Calculated properties

Mn₃Co (P6₃/mmc) by vdW-DF2 => mean atomic volume 11.2 Å^3/atom
LaAgMoWO8 (I-4) by r2SCAN+rVV10 => mean atomic volume 13.7 Å^3/atom
ordered Mg₀.₅Zn₀.₅Se₀.₇₅Te₀.₂₅ (Cm) by r2SCAN => frequency of the lowest Γ-point optical mode (negative values denote imaginary frequencies) 52.17 cm^-1
Pb₄CdSTe₄ (R3m), +3.6% shear deformation between [11-20] and [1-100] by r2SCAN+rVV10 => calculated minimum direct band gap 0.927 eV
Ge₂Si (Imm2), -4.5% axial strain along [001] at fixed cross-section by PBEsol => calculated energy band gap 0.00 eV
BaSrPdAg (Amm2) by HSE06 => frequency of the lowest Γ-point optical mode (negative values denote imaginary frequencies) 59.31 cm^-1
Mg2VTaN4 (P2/m) by PBEsol => formation enthalpy -1.16 eV/atom
Co₂Ni₃Ag (P4/mmm), (001) in-plane biaxial strain of -1.5% by PBEsol+DMFT => largest paramagnetic-state d-shell local moment at long times 1.236 μB, largest unscreened (instantaneous) d-shell local moment 1.734 μB, quasiparticle mass renormalisation 2.917
BaCuInSn (R3m) by PET-OMat-S (machine-learned potential) (remark: without LO-TO splitting) => ω_max(Γ) 148 cm^-1
Au (Fm-3m), -1.5% biaxial strain in the (111) plane by r2SCAN (remark: doubtful: the k-mesh, or the interpolation on it, may be too coarse) => bulk resistivity at room temperature 2.7 μΩ cm; vs observed: unstrained Au (fcc, Fm-3m): resistivity 2.2 μΩ cm (300 K)
ordered CdSnS₁.₅Se₀.₅ (R3m), same cell size and shape as Pb₂Sn₂S₃Se by HSE06 => calculated minimum direct band gap 0.984 eV
A15 V₃Pd by PBEsol => frequency of the lowest Γ-point optical mode (negative values denote imaginary frequencies) 92.51 cm^-1
TiSi₃O₈ (C2/m) by LAK => calculated minimum direct band gap 2.341 eV
TaMn₃Ge₂C₂ (P3m1) by r2SCAN+rVV10 => DOS near EF (about ±0.2 eV) 0.318 states/eV per atom, spin polarisation in the vicinity of the Fermi level -37.38 %, highest spin moment of any atom 2.388 μB
Mg₂ZnO₃ (Cc), (001) in-plane biaxial strain of -1.2% by PBEsol (remark: without LO-TO splitting) => ω_max(Γ) 554 cm^-1
ordered Sn₀.₂₅Ge₀.₇₅S₀.₅Se₀.₅ (R3m), at 6 GPa by PET-OMAD-S (machine-learned potential) => frequency of the lowest Γ-point optical mode (negative values denote imaginary frequencies) 60.28 cm^-1
SrCaNCl (R3m) by PET-MAD-S 1.6 (machine-learned potential) => frequency of the lowest Γ-point optical mode (negative values denote imaginary frequencies) 122.4 cm^-1
PbSc₂HfO₆ (R3) by PBEsol => bulk modulus K 152 GPa
CoPdCu₂N (P4/mmm), (001) in-plane biaxial strain of -4.5% by HSEsol => calculated energy band gap 0.00 eV
BeSiP2 (I-42d) by GLLB-SC => calculated minimum direct band gap 2.026 eV
ordered CdS₀.₂₅Se₀.₇₅ (R3m) by GW (G0W0@HSE06) => calculated minimum direct band gap 1.767 eV
Ga₅N₄P (Imm2) by PBEsol => maximum zone-centre vibrational frequency of the computational cell 648.0 cm^-1
alpha-Si₃N₄, (11-20) in-plane biaxial strain of +4.5% by PET-OMat-S (machine-learned potential) => E_strain 58.03 meV/atom, mean in-plane stress (negative in compression) 18.49 GPa
chalcopyrite MgSiAs₂, +1.8% shear deformation between [001] and [100] by PBEsol (remark: without LO-TO splitting) => ω_max(Γ) 389 cm^-1
orthorhombic Sb₂Se₃, (010) in-plane biaxial strain of -2% by evGW0@r2SCAN => calculated minimum direct band gap 1.363 eV; vs observed: unstrained Sb2Se3 (orthorhombic, Pnma): smallest direct gap 1.17 eV (298 K)
Pb₂HfOS₃ (Immm) by PBEsol (remark: doubtful) => direction-averaged optical dielectric constant 12.14, mean long-wavelength refractive index 3.484
KAgF₂ (P6₃/mmc) by PET-MAD-S 1.6 (machine-learned potential) => frequency of the lowest Γ-point optical mode (negative values denote imaginary frequencies) 32.17 cm^-1
K₂PbGeBr₆ (R3) by r2SCAN+rVV10 => electron effective mass m* 0.43 m0
SrLuZn₂Ga₂ (P-3m1) by SevenNet-l3i5 (machine-learned potential) => bulk modulus K 54 GPa
CoNiGeSi₃ (R3m) by HSE06 => DOS near EF (about ±0.2 eV) 0.155 states/eV per atom, Hill shear modulus 68.90 GPa, VRH Young's modulus 182.4 GPa, single-crystal elastic constant C11 286.6 GPa, single-crystal elastic constant C12 123.8 GPa, single-crystal elastic constant C13 112.1 GPa
Fr₂KYCl₆ (Fm-3m) by HSE06 (remark: doubtful) => harmonic average of the effective mass of holes over crystal directions 2.452 m0
Cs₂GeCl₅Br (I4mm) by HISS => mean atomic volume 32.0 Å^3/atom